DFT results

La₂BaF₈ in C2/m by PBE0 -> formation energy -4.28 eV per atom
HgMg₄S₅ in R3m by r2SCAN -> formation energy -1.35 eV per atom
anti-Ruddlesden-Popper Bi₂Ba₄O by r2SCAN+rVV10 -> formation energy -1.73 eV per atom
CuV₇₂Ge₂₃N₂₄ in Fmm2 by r2SCAN -> formation energy -0.80 eV per atom
Al₇YN₈ in Cm by HSE06 -> formation energy -1.40 eV per atom
LiTlTi4(PO4)6 in R-3 by HSE06 -> formation energy -2.62 eV per atom
β-lead monoxide by rev-vdW-DF2 -> formation energy -1.18 eV per atom [experiment: formation enthalpy -217.3 kJ/mol (massicot, 298 K)]
Zr₂B in R3̄m by r2SCAN+rVV10 -> formation energy -0.51 eV per atom
Bi₂Tl₃Cs in P6/mmm by r2SCAN+rVV10 -> formation energy -0.04 eV per atom
PdTa₂ in Fmmm by r2SCAN+rVV10 -> formation energy -0.24 eV per atom
CuNb2Te4 in Pm by r2SCAN+rVV10 -> formation energy -0.45 eV per atom
Sc₂CaTe₄ in R3̄m by r2SCAN -> formation energy -1.52 eV per atom
LaSbO4 in P21/c by r2SCAN+rVV10 -> formation energy -2.50 eV per atom
Nb₂Te₂S in P2₁/m by r2SCAN -> formation energy -0.74 eV per atom
Mn₇F₁₆ in C2/m by r2SCAN+U -> formation energy -2.88 eV per atom
BeY₂C₂ in I4/mmm by r2SCAN+rVV10 -> formation energy -0.42 eV per atom